crystal & symmetry & method & result \\
\hline
Ca3La2Mg4 & P-3m1 & r2SCAN & plasma frequency 2.35 eV; rms Fermi velocity 2.74 ×10⁵ m/s; resistivity times mean free path 26.6 ×10⁻¹⁶ Ω m²; lowest plasma frequency 2.27 eV; highest plasma frequency 2.50 eV; resistivity times mean free path along best axis 23.7 ×10⁻¹⁶ Ω m² \\
YIn5 & Cmmm & r2SCAN & plasma frequency 5.79 eV; rms Fermi velocity 8.38 ×10⁵ m/s; resistivity times mean free path 13.3 ×10⁻¹⁶ Ω m²; lowest plasma frequency 5.31 eV; highest plasma frequency 6.35 eV; resistivity times mean free path along best axis 11.8 ×10⁻¹⁶ Ω m² \\
La2AuZn2 & C2/m & r2SCAN & plasma frequency 2.47 eV; rms Fermi velocity 2.94 ×10⁵ m/s; resistivity times mean free path 25.6 ×10⁻¹⁶ Ω m²; lowest plasma frequency 2.14 eV; highest plasma frequency 2.64 eV; resistivity times mean free path along best axis 22.6 ×10⁻¹⁶ Ω m² \\
dimanganese phosphide & Pnma & r2SCAN & plasma frequency 2.30 eV; rms Fermi velocity 3.11 ×10⁵ m/s; resistivity times mean free path 31.6 ×10⁻¹⁶ Ω m²; lowest plasma frequency 2.13 eV; highest plasma frequency 2.44 eV; resistivity times mean free path along best axis 27.8 ×10⁻¹⁶ Ω m² \\
La2MnNi9 & P4/mmm & r2SCAN & plasma frequency 3.21 eV; rms Fermi velocity 2.90 ×10⁵ m/s; resistivity times mean free path 16.6 ×10⁻¹⁶ Ω m²; lowest plasma frequency 2.36 eV; highest plasma frequency 3.56 eV; resistivity times mean free path along best axis 13.5 ×10⁻¹⁶ Ω m² \\
Pd2Ag5 & C2/c & r2SCAN & plasma frequency 6.16 eV; rms Fermi velocity 9.34 ×10⁵ m/s; resistivity times mean free path 12.8 ×10⁻¹⁶ Ω m²; lowest plasma frequency 5.66 eV; highest plasma frequency 6.70 eV; resistivity times mean free path along best axis 11.6 ×10⁻¹⁶ Ω m² \\
ScRh4Zn3 & R-3m & r2SCAN & plasma frequency 5.24 eV; rms Fermi velocity 5.88 ×10⁵ m/s; resistivity times mean free path 10.9 ×10⁻¹⁶ Ω m²; lowest plasma frequency 5.13 eV; highest plasma frequency 5.29 eV; resistivity times mean free path along best axis 10.8 ×10⁻¹⁶ Ω m² \\
Sr3Pt4Al4 & I-43m & r2SCAN & plasma frequency 2.98 eV; rms Fermi velocity 3.88 ×10⁵ m/s; resistivity times mean free path 24.3 ×10⁻¹⁶ Ω m² \\